DFT results

r2SCAN meta-GGA predicts that Cu2UO10P2 (C2/m) has a magnitude of the spin contribution to the copper magnetic moment in the presence of SOC of 0.71 μ_B.
r2SCAN+rVV10 gives NpRbCs2Cl6 (P2_1/c) a magnitude of the spin contribution to the neptunium magnetic moment in the presence of SOC of 3.55 μ_B and a net spin magnetisation including spin-orbit coupling of 3.88 μB per formula unit.
r2SCAN meta-GGA predicts that IrPb3O7 (Cmcm) has a magnitude of the spin contribution to the iridium magnetic moment in the presence of SOC of 0.33 μ_B.
r2SCAN+rVV10 predicts that NpCu3Cl8 (P-1) has a magnitude of the spin contribution to the neptunium magnetic moment in the presence of SOC of 2.77 μ_B and a net spin magnetisation including spin-orbit coupling of 1.88 μB per formula unit.